Simulation summary

DFT-r2SCAN predicts that monoclinic W3Ti2SbAs9 (space group C2/m) has a density of 9.00 g/cm³, an energy above competing phases of 54 meV/atom, a cohesive energy of 4.41 eV/atom and a states at Fermi level of 0.16 per eV per atom. DFT-r2SCAN predicts that antiperovskite ZnNi3C has a shear modulus of 62 GPa and a Young's modulus of 169 GPa.